Computed values

TiSTe in P3m1, neutral tellurium antisite on the sulfur site, supercell size: 27 atoms
functional: PBE+D3(BJ)
mean outward relaxation of the nearest neighbours around the defect: 0.085 Å
largest displacement of a host atom: 0.096 Å

SnSi₂ in I4₁/amd, (101) surface plane, film thickness: 4.0 Å, termination: H
functional: DFT (r2SCAN)
excess energy per unit surface area vs. the bulk and free H₂ molecules: 0.209 J m-2